{"compound": "AsZr2", "space_group": "P4/nmm", "method": "MACE-MPA-0 (machine-learned potential)", "E_f [eV atom⁻¹]": -0.88}
{"compound": "Hf2Ir6C", "space_group": "Fm-3m", "method": "hybrid DFT (HSE06)", "remark": "doubtful: it includes the strain energy of another functional's geometry", "E_f [eV atom⁻¹]": -0.79}
{"compound": "Cr4Ru", "space_group": "I4/m", "system": "under biaxial strain of -2% in the (001) plane", "method": "DFT (r2SCAN)", "average volume per atom [Å³/atom]": 11.5}
{"compound": "ZrIrAuAl", "space_group": "F-43m", "method": "hybrid DFT (HSE06)", "lowest q = 0 optical phonon frequency ν_opt (minus sign if imaginary) [cm-1]": -35.22}